According to r2SCAN+rVV10, Ru$_{3}$P$_{4}$ (space group P$\bar{6}$m2) has a crystallographic density D$_{x}$ of 6.74 g/cm³, an energy relative to competing phases of 289 meV per atom, an atomization energy per atom of 5.27 eV atom⁻¹ and a total density of states (TDOS) at E$_{F}$ of 0.48 per eV per atom. As measured, Bi2Te2S (R-3m) has a density of 7.3 g/cm³ (tetradymite). At the rev-vdW-DF2 level, tetradymite Bi$_{2}$Te$_{2}$S shows a crystallographic density D$_{x}$ of 7.36 g/cm³ and an energy relative to competing phases of -14 meV per atom. At the DFT (r2SCAN) level, Al$_{3}$MnGe (space group F$\bar{4}$3m) shows a crystallographic density D$_{x}$ of 4.45 g/cm³, an energy relative to competing phases of 132 meV per atom, an atomization energy per atom of 3.62 eV atom⁻¹ and a total density of states (TDOS) at E$_{F}$ of 0.37 per eV per atom. Experimentally, MnBiO3 (perovskite) has a density of 8.43 g/cm³ (from unit-cell volume). At the r2SCAN+U level, MnBiO$_{3}$ (space group P2$_{1}$/m) shows a crystallographic density D$_{x}$ of 7.60 g/cm³ and an energy relative to competing phases of 11 meV per atom. At the DFT (r2SCAN) level, CaZrSe3 (space group Pnma) shows a crystallographic density D$_{x}$ of 4.32 g/cm³, an energy relative to competing phases of 35 meV per atom and an atomization energy per atom of 4.91 eV atom⁻¹. At the DFT (r2SCAN) level, Ta$_{3}$FeO$_{6}$F$_{6}$ (space group P$\bar{1}$) shows a crystallographic density D$_{x}$ of 5.86 g/cm³ and an atomization energy per atom of 6.27 eV atom⁻¹. According to DFT (r2SCAN), Sn2GeSi (space group P2/m) has a crystallographic density D$_{x}$ of 4.84 g/cm³, an energy relative to competing phases of 92 meV per atom and an atomization energy per atom of 3.67 eV atom⁻¹. According to r2SCAN+rVV10, CdSrFr$_{4}$Po$_{4}$ (space group I222) has a crystallographic density D$_{x}$ of 6.12 g/cm³. According to r2SCAN+rVV10, ZrZn$_{2}$S$_{4}$ (space group Pnnm) has a crystallographic density D$_{x}$ of 4.08 g/cm³, an energy relative to competing phases of 63 meV per atom and an atomization energy per atom of 4.36 eV atom⁻¹. At the r2SCAN+rVV10 level, YSiF$_{7}$ (space group Pmmn) shows a crystallographic density D$_{x}$ of 4.18 g/cm³, an energy relative to competing phases of 124 meV per atom and an atomization energy per atom of 5.53 eV atom⁻¹. At the r2SCAN+rVV10 level, TaHfPd$_{2}$Se$_{6}$ (space group C2/m) shows a crystallographic density D$_{x}$ of 7.61 g/cm³, an energy relative to competing phases of 69 meV per atom, an atomization energy per atom of 4.87 eV atom⁻¹ and a total density of states (TDOS) at E$_{F}$ of 0.22 per eV per atom. According to DFT (r2SCAN), BaSnN2 (space group P4/nmm) has a crystallographic density D$_{x}$ of 6.59 g/cm³ and an atomization energy per atom of 4.08 eV atom⁻¹.